- amorphous In-Zn-O with In:Zn = 1:1, Zn atom (bonded to 4 O; 3.90 Å from the defect) at an O vacancy (charge +2; the missing O was bonded to 4 In; nearest metals In at 1.7 Å, In at 2.5 Å, In at 2.7 Å, In at 2.7 Å and Zn at 3.5 Å): r2SCAN meta-GGA (remark: such values missed their lab check; a learned potential made the glass; the structure isn't a minimum in HSE06) ⁶⁷Zn quadrupolar coupling constant C_Q 23.2 MHz, quadrupolar asymmetry parameter η_Q 0.56
- hydroxylated (1-102) surface of α-Al2O3 at OH coverages of 4.1 nm⁻² (terminal) and 4.1 nm⁻² (bridging), band of the O-H stretch of OH bonded to Al (one mode per cell) at the reacting site after the step O-H* + HfCl4 → O-HfCl3* + HCl, 1.2 nm² cell: rev-vdW-DF2 (remark: the product may have lower forms) bond length averaged over the stretching bonds 0.968 Å
- molybdenum phosphide in P-6m2, niobium at an interstitial site: PBEsol on r2SCAN geometries (remark: not checked against measurements; it pushes an atom of Mo off its site) heat of solution of Nb from bulk niobium 6.79 eV
- 4H-silicon carbide, gallium–magnesium defect pair (Ga_Si–Mg_Si), 4H polytype, charge 0, spin 3/2, on the hexagonal site of Si and the quasi-cubic site of Si, about Cs symmetry, nucleus: C with 2 Si at 1.82 Å, 1 Ga at 1.99 Å and 1 Mg at 2.08 Å, with the most spin: DD-PBE0 on HSE06 geometries isotropic ¹³C hyperfine coupling constant 12.0 MHz, ¹³C anisotropic hyperfine parameter b (A∥ = a + 2b) 15.2 MHz, Voronoi atomic spin population ρ 0.524 electrons
- reaction IrCp(CO)2* → IrCp(CO)* + CO* on Ir(111) precovered with 1.2 (Cp) per nm², 1.61 nm² cell: optB88-vdW//rev-vdW-DF2 (remark: the same calculation in rev-vdW-DF2 missed its lab check on clean surfaces' barriers) E_TS − E(gas-phase reactant) -2.89 eV
- Sn_1 on Mo(211): transition-state theory on RPBE with r2SCAN+rVV10's prefactor (remark: the same calculation in r2SCAN+rVV10 missed its lab check on barriers) site-to-site jump frequency per path along the easiest direction at 25 °C 5.8e+06 s⁻¹, site-to-site jump frequency per path along the easiest direction at 100 °C 7.4e+07 s⁻¹, site-to-site jump frequency per path along the easiest direction at 250 °C 1.4e+09 s⁻¹, site-to-site jump frequency per path along the easiest direction at 400 °C 6.8e+09 s⁻¹
- the aqueous cleavage of the Cd-Se bond of Cd(OH)(H2O)2-SeH (a cluster model of CdSe) by OH⁻, 3 further explicit waters, etchant at 1 mol/L, hydrolysis: ωB97M-V/C-PCM//B3LYP-D4 (remark: this method missed its lab check; includes the metal's uptake of water; the metal may hold too few waters) G(reactant complex) − G(separated reactants) at 25 °C -47.6 kJ mol⁻¹, relative Gibbs free energy of the Cd–Se cleavage TS at 25 °C (separated reactants = 0) 24.4 kJ mol⁻¹, Gibbs free energy of the product complex relative to the separated reactants at 25 °C 14.0 kJ mol⁻¹
- T-phase (P4mm) BaTiO3 (001) layer between two grounded Pt (001) contacts, 17 cation planes thick, ending in TiO2, fcc Pt strained to fit the film, abrupt single-domain model, with Nb in place of all the outermost cations at its top interface, polarized toward the top interface: PBEsol on r2SCAN+rVV10 geometries (remark: not checked against measurements; a band edge may be pinned at the Fermi level) internal electric field along the film normal (positive along the polarization) 0.6 MV/cm
- reaction H2O* → OH* + H* on Si-terminated IrSi(011) (axes b < a < c) precovered with 5.1 OH per nm², 1.57 nm² cell: harmonic transition-state theory on r2SCAN+rVV10//rev-vdW-DF2 (remark: the same calculation in rev-vdW-DF2 missed its lab check on clean surfaces' barriers) lg(k_fwd/s⁻¹) at 200 °C 3.3, lg(k_fwd/s⁻¹) at 300 °C 5.0, lg(k_fwd/s⁻¹) at 400 °C 6.2, log10 of the reactive uptake coefficient at 300 °C, excluding site blocking by the layer -4.8
- F on O's site in amorphous InGaZnO4 of low density (4.75 g/cm³), at an O site originally bonded to Ga at 1.83 Å, In at 2.10 Å, In at 2.21 Å: HSE06 hybrid DFT (remark: a learned potential made the glass; not checked against measurements; one site in one model) Fermi level, counted upwards from the conduction band minimum, at which the ion takes two electrons and parts into a neutral O vacancy and a distant ion (charge +1) 0.14 eV
- a 6-atom Bi cluster on bare GaAs(110), unreacted with the surface: GGA-PBEsol (remark: the same calculation in r2SCAN+rVV10 missed its lab check) energy change on going from the flat-lying to the heaped or upright form -0.33 eV
- single Y adatom on diamond(111) with one H on each top C atom: rev-vdW-DF2 (remark: the same calculation in r2SCAN+rVV10 missed its lab check on metal adatoms) E_ad, free-atom reference (negative for exothermic adsorption) -0.254 eV
- freestanding (100)-oriented tetragonal Hf0.5Zr0.5O2 (P42/nmc) thin film with a thickness of 8 cation layers, indexed on a 3.6 × 3.6 × 5.2 Å cell, Hf and Zr in alternate planes, with 1 H2O taken up on each face per 37 Å² cell: LDA on r2SCAN+rVV10 geometries (remark: not checked against measurements; it may have no barrier to the lower form; sensitive to the arrangement of H; only metastable) absolute value of the vacuum-level discontinuity across the film 0.00 eV
- fluorinated β-Ga2O3(010) with 11.6×10¹⁴ F/cm², ligand transfer F* + SiH2Cl2 → Cl* + SiH2FCl, which hands Cl to a top Ga atom (originally bonded to 3 F and 2 O), 1.37 nm² cell: r2SCAN+rVV10 (remark: not checked against measurements; the ligand ends on another atom; the surface is metastable, as it has a lower form) energy of the separated products relative to the most strongly bound state found 0.96 eV
- V/1H-WS2 free-standing monolayer with a four-S vacancy cluster made of two adjacent empty columns (one V atom): rev-vdW-DF2 on r2SCAN+rVV10 geometries (remark: the same calculation in r2SCAN+rVV10 missed its lab check; a lower state that displaces an atom of the sheet isn't counted) adsorption energy at the most stable site, relative to the isolated atom (positive = bound) 4.54 eV, ΔE at the most stable site, relative to an adatom on the defect-free sheet -2.33 eV
- pristine C54 TiSi2(001), C atom (bonded to 3 H and C; one of 4 alike) of intact adsorbed Si(OEt)4, coverage 0.64 per nm²: RPBE ΔSCF on r2SCAN+rVV10 geometries (remark: its lab check passed, but had no case like this; the thin slab distorts; the surface is metastable, as it has a lower form) C 1s BE (vs. E_F, one-point calibration to experiment) 285.19 eV
- alpha-quartz silicon dioxide, carbon–tin defect pair (C_O–Sn_Si), in its lowest form at each charge: HSE06 hybrid DFT (remark: the supercell may bias an open shell's anisotropy; not checked against measurements) formation energy relative to the unstrained crystal at -1.5% hydrostatic volume strain, charge -1, Fermi energy at the valence band edge 76 meV, formation energy relative to the unstrained crystal at +1.5% hydrostatic volume strain, charge -1, Fermi energy at the valence band edge -74 meV, formation energy at -2% (001) biaxial strain relative to the unstrained crystal, charge state -1, Fermi level at the valence band maximum 195 meV, formation energy at +2% (001) biaxial strain relative to the unstrained crystal, charge state -1, Fermi level at the valence band maximum -194 meV, E_form(ε = -1%) − E_form(ε = 0), uniaxial σ ∥ [100], q = -1, E_F = E_V, lowest-energy orientation 19 meV, E_form(ε = +1%) − E_form(ε = 0), uniaxial σ ∥ [100], q = -1, E_F = E_V, lowest-energy orientation -88 meV
- bilayer of H-WSeTe (Te-W-Se from the bottom) on H-WSeTe (Se-W-Te from the bottom) in AbA CbC stacking, sites lettered from the bottom, anions in capitals: optB86b-vdW (remark: not checked against measurements) E_VBM − E_vac (top side) -5.455 eV, conduction band edge with respect to the vacuum level above the slab -4.164 eV
- clean Si(001)-2×1, band of the symmetric C-H stretch of CH3 bonded to Ge (one mode per cell) at the reacting site after the step GeH3CH3(g) → GeH2CH3* + H* (at the two atoms of one dimer (bare Si and bare Si)), 2.4 nm² cell: GGA-PBEsol (remark: not checked against measurements; the product may have lower forms) IR intensity per cell with the field normal to the surface 0.0 km/mol
- wet etching of the Si-O bond of SiF3-OAl(OH)3⁻ by H3PO4 (cluster model of a silicate of Al), 3 further explicit waters, etchant at 1 mol/L, associative path: ωB97M-V/SMD//B3LYP-D4 (remark: this method missed its lab check; includes the metal's uptake of water; the metal may hold too few waters; forms with a further bridge, which can be much lower, were left out) ΔE(IM3, adduct) relative to separated reactants -98.8 kJ mol⁻¹, ΔE_elec(separated reactants → TS4, H transfer) -73.3 kJ mol⁻¹, ΔE_el for separated reactants → Int4 (adduct) -87.6 kJ mol⁻¹, electronic energy of TS5 (Si–O bond cleavage) relative to the separated reactants -59.1 kJ mol⁻¹, electronic energy of the product complex relative to the isolated reactants -87.3 kJ mol⁻¹
- clean (110) surface of tantalum, Cl atom (bonded to Hf, and to 3 Ta of the surface; one of 2 alike) of intact adsorbed HfCl4, coverage 0.81 per nm²: RPBE ΔSCF on r2SCAN+rVV10 geometries (remark: not checked against measurements; partly dissociated, with a bond stretched by over 18%) Cl 2p3/2 binding energy shift relative to Cl bonded to Hf in gas-phase HfCl4 (work function of the adsorbate-free surface added) -1.44 eV
- bare (100) surface of TiC, ordered monolayer of the phosphonic acid C12H27O3P (R-PO(OH)2 → RPO3H* + ½ H2, R = dodecyl), 3.06 molecules per nm², 2 per cell: r2SCAN+rVV10 on rev-vdW-DF2 geometries (remark: this kind of calculation missed its lab check; such changes were mostly too negative) work function shift ΔΦ on coating -0.20 eV
- transition state for diffusion of F into the Si-terminated tetragonal WSi2(112) surface, the most weakly bound atom of an adsorbed layer of 4.8 F atoms/nm² (4 per cell), with the others left on the surface, between its most stable site up to 2.15 Å deep and that 2.15 to 4.3 Å deep: rev-vdW-DF2 maximum displacement of a substrate atom due to all F atoms in the supercell 0.69 Å, lattice distortion energy of the host per cell, induced by all F atoms together 3.01 eV
- extra oxygen atom in an interstitial position near the boundary between Al2O3 (amorphous) and In2O3(001) (bixbyite), 5.0 Å into the amorphous Al2O3 from interface 1, bonded to 2 Al + 1 O at charge 0, bonded to 3 Al at charge -2: TASK (remark: one site in one model; a metastable level in HSE06; its depth differs with its charge; the same calculation in HSE06 missed its lab check) (0/-1) charge-transition level measured from the valence-band top of bixbyite In2O3 1.33 eV, (-1/-2) charge-transition level measured from the valence-band top of bixbyite In2O3 1.25 eV